Si-O cleavage by aqueous HO$_{2}$⁻ (O-O bond preserved) in a Si(OH)$_{2}$F-OSi(OH)$_{3}$ cluster representing SiO$_{2}$, microsolvated by 3 extra waters, 1 mol/L etchant, associative route
functional: ωB97M-V/SMD//B3LYP-D4
remark: this method missed its lab check
gas-phase electronic part of the Gibbs energy barrier at 25 °C: 66.8 kJ/mol
continuum solvation part of the Gibbs energy barrier at 25 °C: -6.5 kJ/mol
zero-point part of the Gibbs energy barrier at 25 °C: -4.8 kJ/mol
thermal enthalpy part of the Gibbs energy barrier at 25 °C: -0.9 kJ/mol
entropic (-TΔS) part of the Gibbs energy barrier at 25 °C: 0.4 kJ/mol

Ir (Fm$\bar{3}$m, no. 225), N–vacancy complex, N coordinated by 3 Ir
functional: r²SCAN
shortest N-Ir distance: 1.99 Å
distance of N from the nearest ideal Ir site (a vacated one): 1.01 Å

wurtzite GaN (P63mc), interstitial O, net spin 1 μB at charge -1 and 0 μB at charge -2, in a metastable form at charge -1
functional: r²SCAN
remark: one charge is never the lowest (negative U); such values missed their lab check
emission width at 0 K (hole capture at charge -2): 0.33 eV

WSi$_{2}$, step edge parallel to [3$\bar{3}$1] between (110) terraces, C11b structure, unreconstructed, one layer high, from the vicinal (3 2 -3) surface with terraces 5.7 Å wide
functional: LDA on rescaled PBEsol geometries
remark: the same calculation in r2SCAN+rVV10 missed its lab check
step formation energy per period: 1181 meV
step formation energy per length: 151.2 meV/Å